| Crystal | Space group | expt. | Method | Remark | Energy of formation [eV per atom] |
|---|---|---|---|---|---|
| GaNaSiO₄ | I4̄, tetragonal | - | r2SCAN | - | -2.52 |
| LiAgTe | F-43m | - | r2SCAN | - | -0.61 |
| PbFr₂Cl₄ | I4/mmm, tetragonal | - | HSE06 | - | -1.72 |
| Ni₂PtCu₃ | P3m1, trigonal | - | LDA | doubtful: it includes the strain energy of another functional's geometry | 0.03 |
| Hf₃CP₂ | Immm, orthorhombic | - | HSE06 | - | -1.18 |
| MoWSi₂ | P6̄m2, hexagonal | - | r2SCAN | - | -0.15 |
| ZrCoGe | P4/nmm | - | BEEF-vdW | - | -0.64 |
| Zr₃HfGe₄ | Cm, monoclinic | - | r2SCAN | - | -0.82 |
| Ga₄AlP₂Bi₂Sb | Cm, monoclinic | - | PET-MAD-S 1.6 (machine-learned potential) | - | -0.21 |
| Sr4CdCuP2As2 | Pm | - | LDA | - | -0.84 |
| Ga₂Al₂InCuO₈ | Imm2, orthorhombic | - | r2SCAN | - | -2.23 |
| Cu₂Au₃Zr₃ | P6̄2m, hexagonal | - | BLYP | doubtful: it includes the strain energy of another functional's geometry | -0.35 |
| AlCuRuIr | F4̄3m, cubic | - | r2SCAN | - | -0.27 |
| TaTiCN | Pmn21 | - | r2SCAN | - | -1.16 |
| WTe₂ | P6̄m2, hexagonal | WTe2 (Pmn21): formation enthalpy -38 kJ/mol (single crystal, 298.15 K, fluorine combustion calorimetry) | vdW-DF-cx | doubtful: it includes the strain energy of another functional's geometry | -0.05 |
| ZnRbP | P6̄m2, hexagonal | - | LDA | - | -0.46 |